## γ-Ge3N4 in #227
DFT-HSE06 results
calculated minimum direct energy gap: 3.210 eV